We ran DFT (r2SCAN) on FePd2 (P-3m1) and found that its interband part of Im ε(ω) at a photon energy of 0.5 eV is 65, its interband part of Im ε(ω) at a photon energy of 0.75 eV is 32, its interband part of Im ε(ω) at a photon energy of 1 eV is 24, its interband part of Im ε(ω) at a photon energy of 1.25 eV is 24, its interband part of Im ε(ω) at a photon energy of 1.5 eV is 22 and its interband part of Im ε(ω) at a photon energy of 2 eV is 20.
We ran hybrid DFT (HSE06) on CuReF$_{6}$ (Cc) and found that its calculated energy gap is 2.15 eV.
We ran DFT (r2SCAN) on MgPtZn$_{2}$ (Fm-3m) and found that its partial DOS of Pt 5d states at E$_{F}$ per eV and Pt atom is 0.18 and its partial DOS of Zn 3d states at E$_{F}$ per eV and Zn atom is 0.006.
We ran DFT (r2SCAN) on Cr2CoIr (Pmm2) and found that its average volume per atom is 12.8 Å^3/atom.